tetragonal SrCrIn₅ (P4/mmm, #123) was studied in r²SCAN, where its worst-axis resistivity scaling figure of merit ρ0 × λ equals 18.3 ×10⁻¹⁶ Ω m² and its degree of transport spin polarisation equals -2 %.